DFT results

CuMgO2 [Pmma] by r2SCAN+U => V/N 9.5 A^3/atom